clean Cu(111), MoCl5 adsorbed on a full inhibitor layer of acetylacetone (enol) (bound by Hacac → C5H7O2* + ½ H2; 2.7 per nm²), 1.48 nm² supercell, gas pressure 10 Pa / transition-state theory on optB88-vdW//r2SCAN+rVV10 (remark: not checked against measurements; the inhibitors move aside, over an unknown barrier; with estimated vibrations) / log10(equilibrium coverage) of the molecularly adsorbed species at 400 °C, as a fraction of sites and with reactions neglected: 0.0
aqueous conversion of [Mn(HO2)(H2O)5]⁺ (octahedral, sextet, ligand bound by 1 O, protonated at O) to [Mn(H2O2)(OH)(H2O)3]⁺ (trigonal bipyramidal, sextet, ligand bound by 1 OH, protonated at O and coordinated O), balanced by liquid water; ligand, in any protonation state: peroxide / PBE0-D3(BJ)/SMD//B3LYP-D4 with no outer waters (remark: not checked against measurements) / ΔG° at 25 °C: 10.5 kJ mol⁻¹
bare wurtzite ZnO(10-10), ordered monolayer of the thiol C18H38S (R-SH → RS* + H*, R = octadecyl, H* on a surface anion), 4.47 molecules per square nanometre, with 3 in the computational cell / rev-vdW-DF2 / N<sub>gauche</sub> in the tails: 0 per cell / average number of bonds formed with the substrate: 1.33 per molecule / average length of the bonds between the molecule's sulfur and surface zinc: 2.33 Å
wurtzite GaN [P6<sub>3</sub>mc], Au-on-Ga substitution, q = -2 / r²SCAN (remark: such values missed their lab check) / initial-state N 1s core-level shift ΔE<sub>B</sub> with respect to the perfect crystal for the atom at 2.2 Å from the defect centre: -1.29 eV / initial-state contribution to the N 1s XPS binding-energy shift from the pristine crystal, averaged over 3 atoms 2.3 Å from the defect centre: -1.56 eV
SiBr<sub>3</sub> on tetragonal WSi<sub>2</sub>(112) with Si termination / optB88-vdW//rev-vdW-DF2 (remark: the same calculation in rev-vdW-DF2 missed its lab check) / formation energy E<sub>f</sub> with respect to gaseous HBr, SiH<sub>4</sub> and H<sub>2</sub>: -3.76 eV
cubic TiN [Fm-3m], tensile loading in the [210] direction, uniaxial stress state / RPBE (remark: the same calculation in r2SCAN missed its lab check; in r2SCAN an instability sets in before the peak) / ideal tensile strength (first maximum of the true stress): 31.7 GPa
e + CFClBr<sub>2</sub> → F + CClBr<sub>2</sub>+ + 2e (dissociative ionization, gas phase) / PBE0-D3(BJ)//ωB97X-D3(BJ) / 0 K thermochemical threshold energy: 12.19 eV
reaction HCl* → Cl* + H* on Si-terminated tetragonal MoSi2(112) precovered with 8.1 Cl per nm², supercell area of 1.24 nm² / harmonic transition-state theory on RPBE//rev-vdW-DF2 (remark: the surface itself rearranges; the layer has a lower arrangement that the search missed; counts from the reactant's rearranged layer; the top may be too high, as its layer is in a higher form than the reactant's; may include a further rebuilding of the surface) / lg(k<sub>rev</sub>/s⁻¹) at 300 °C, site-normalised, unit coverages: 2.9
amorphous HfO<sub>2</sub> surface bearing 6.7 OH groups per nm², inhibitor layer of imidazole (bound by imidazole + OH* → C3H3N2* + H2O), in-plane cell area 1.19 nm², areal density of 0.8 molecules/nm² / r2SCAN+rVV10 (remark: one patch of a glass that a learned potential made) / mean surface-adsorbate N-Hf bond length: 2.19 Å / mean Bader charge of the largest adsorbed fragment of a molecule: -0.73 e / difference in cell dipole moment, inhibited minus uninhibited surface (positive if its positive end points outward): -0.26 e Å
amorphous 5:1:3 indium-gallium-zinc oxide, O atom (neighbours Zn at 1.89 Å (which has 3 O), In at 2.18 Å (5 O), In at 2.27 Å (5 O), In at 2.27 Å (5 O); 2.61 Å from the defect) at an O vacancy (charge +2; the missing O was bonded to 2 In and 2 Zn; nearest metals Zn at 2.3 Å, In at 2.6 Å, Zn at 2.8 Å, In at 2.8 Å and Ga at 3.1 Å), spectral broadening 1 eV, measured ZnO peak used as the energy calibration standard / r2SCAN with half a core hole (remark: not checked against measurements; a learned potential made the glass; includes a lasting rearrangement of the glass) / O K-edge XAS peak cross-section (1st of 3 peaks): 1.16 Mb / maximum cross-section σ<sub>max</sub> of O K-edge absorption peak 2 of 3: 1.08 Mb / peak absorption cross section σ<sub>peak</sub> at the oxygen K edge (3rd peak out of 3): 0.60 Mb
aqueous cleavage of the Si-H bond of Si-H on the dimer of a nine-atom cage cut from Si(100) and capped with H (a cluster model of silicon) by OH⁻, with 3 extra explicit water molecules and 1 M etchant, via an associative route / r2SCAN-D4/SMD//B3LYP-D4 (remark: this method missed its lab check) / Gibbs energy change ΔG for forming the prereaction complex from the separated reactants at 25 °C: 28.8 kJ mol⁻¹ / Gibbs free energy of the first transition state (Si-O bond formation) relative to the separated reactants at 25 °C: 50.5 kJ mol⁻¹ / free energy of intermediate 1 (adduct) at 25 °C with respect to the separated reactants: 30.8 kJ mol⁻¹ / relative free energy of TS2 at 25 °C (Si-H cleavage, separated reactants taken as zero): 66.1 kJ mol⁻¹ / relative Gibbs energy ΔG of INT2 (bond cleaved, incoming group bound to the central atom, 25 °C, separated reactants as zero): 47.7 kJ mol⁻¹ / ΔG of the product complex vs. separated reactants (25 °C): -64.4 kJ mol⁻¹
bimolecular gas-phase abstraction step SiH<sub>3</sub> + WOCl<sub>4</sub> → SiH<sub>3</sub>Cl + WOCl<sub>3</sub> / ωB97M-V//ωB97X-D3(BJ) (remark: this method missed its lab check on transition metals' reaction enthalpies; strong spin-orbit coupling is left out) / enthalpy of reaction at 298 K: -191.6 kJ mol⁻¹ / Gibbs free energy of reaction at 100 °C and 1 bar: -202.7 kJ mol⁻¹ / Gibbs free energy of reaction at 200 °C and 1 bar: -205.2 kJ mol⁻¹ / Gibbs free energy of reaction at 300 °C and 1 bar: -207.5 kJ mol⁻¹ / Gibbs free energy of reaction at 400 °C and 1 bar: -209.7 kJ mol⁻¹